{"compound": "HfSnS₂Se₂", "space_group": "P2/m", "system": "biaxial ε∥ = +3%, (100) plane", "method": "PBE+D3(BJ)", "remark": "without LO-TO splitting", "ω_max(Γ) [1/cm]": 282}